[hybrid DFT (HSE06)] NiNbP2 (space group P63/mmc), Ta substituting for Nb, 1 in 8: substitution energy = 0.24 eV
[SevenNet-l3i5 (machine-learned potential)] monoclinic Cd₅STe₄ (space group Cm, monoclinic), point defect In_Cd (site 1 of 5), on 1 of 15 sublattice sites: substitution energy = 0.17 eV
[PET-MAD-S 1.6 (machine-learned potential)] trigonal Ta₂N (space group P3̄1m, trigonal), point defect Ge_Ta, on 1 of 18 sublattice sites: substitution energy = 3.03 eV
[DFT (PBEsol)] stibnite Sb₂S₃, point defect Au_Sb (5-fold site), on 1 of 16 sublattice sites (remark: doubtful: it includes the strain energy of another functional's geometry): substitution energy = 1.71 eV
[DFT (LDA)] tetragonal Y₂BiO₂ (space group I4/mmm, tetragonal), point defect Se_O, on 1 of 10 sublattice sites (remark: doubtful: it includes the strain energy of another functional's geometry): substitution energy = 6.67 eV
[hybrid DFT (HSE06)] orthorhombic SrPb₃S₄ (space group Cmmm, orthorhombic), point defect Sb_S (next to 5 Pb and 1 Sr), on 1 of 16 sublattice sites (remark: doubtful: it includes the strain energy of another functional's geometry): substitution energy = 2.63 eV
[hybrid DFT (HSE06)] Ta₃AlC₂ MAX phase, point defect Ti_Ta (3-fold site), on 1 of 24 sublattice sites: substitution energy = -0.52 eV
[rev-vdW-DF2] trigonal HfMo₃Se₂Te₆ (space group P3m1, trigonal), point defect Cl_Te (site 5 of 6), on 1 of 24 sublattice sites (remark: doubtful: it includes the strain energy of another functional's geometry): substitution energy = -0.34 eV
[HSE06+D3(BJ)] trigonal Hf₃ZrSe₃Te₅ (space group P3m1, trigonal), point defect Bi_Te (site 1 of 5), on 1 of 20 sublattice sites: substitution energy = 1.74 eV
[DFT (r2SCAN)] orthorhombic Sn₃Ge₅ (space group Fmm2, orthorhombic), point defect Sb_Ge (site 2 of 3), on 1 of 20 sublattice sites: substitution energy = 0.35 eV
[r2SCAN+rVV10] rhombohedral InAlSb₂ (space group R3m, rhombohedral), point defect Cd_In, in-plane biaxial strain of -1%, (0001) orientation (pseudocubic {111}), 1-in-7 substitution (remark: doubtful: it includes the strain energy of another functional's geometry): substitution energy = 0.58 eV
[DFT (r2SCAN)] orthorhombic CdHg₃Te₄ (space group Pmn2₁, orthorhombic), point defect Bi_Te (site 2 of 3), on 1 of 16 sublattice sites: substitution energy = 1.47 eV
[DFT (r2SCAN)] cubic CsKSiH₆ (space group F4̄3m, cubic), point defect In_Si, on 1 of 8 sublattice sites: substitution energy = 3.19 eV
[DFT (PBEsol)] monoclinic RbGeBr₂I (space group P2₁/m, monoclinic), point defect Te_I, on 1 of 6 sublattice sites (remark: doubtful: the cells may differ in a second way, such as a distortion that only some of them made, so their differences needn't come from the stated change): substitution energy = 1.60 eV
[DFT (r2SCAN)] hexagonal NbC (space group P6₃/mmc, hexagonal), substitutional vanadium impurity at the Nb site (site 1 of 2), on 1 of 24 sublattice sites: substitution energy = 0.75 eV
[hybrid DFT (HSE06)] tetragonal SrHfO₃, point defect In_Hf, on 1 of 6 sublattice sites (remark: doubtful: it includes the strain energy of another functional's geometry): substitution energy = 9.33 eV
[PET-OMat-S (machine-learned potential)] TiMo3C2N2 (space group P3m1), P substituting for C (next to 3 Mo and 3 Ti), 1 in 8: substitution energy = 0.11 eV
[DFT (r2SCAN)] hexagonal Y₂Ni₁₂P₇ (space group P6̄, hexagonal), point defect Cl_P (3-fold site), on 1 of 14 sublattice sites: substitution energy = 1.19 eV
[SevenNet-l3i5 (machine-learned potential)] tetragonal ScPt₂Si₂ (space group P4/nmm, tetragonal), point defect Sn_Si (4-fold site), on 1 of 16 sublattice sites: substitution energy = 0.59 eV
[DFT (PBEsol)] HfPd6Al (space group P4/mmm), Zn substituting for Pd (next to 4 Hf and 8 Pd), 1 in 24 (remark: doubtful): substitution energy = -0.09 eV
[MACE-MPA-0 (machine-learned potential)] trigonal Mo₂C (space group P3̄1m, trigonal), point defect Pb_Mo, on 1 of 18 sublattice sites: substitution energy = 3.78 eV
[DFT (PBEsol)] trigonal Co₂AlSi₂ (space group P3̄m1, trigonal), point defect Sb_Si, on 1 of 18 sublattice sites: substitution energy = 1.68 eV
[MACE-MPA-0 (machine-learned potential)] rhombohedral Ta₂Nb₂TiC₅ (space group R3m, rhombohedral), point defect Zr_Nb (site 2 of 2), on 1 of 8 sublattice sites: substitution energy = -0.66 eV
[DFT (r2SCAN)] FeB-type TiSi (space group Pnma), Ag substituting for Si, 1 in 16: substitution energy = 2.58 eV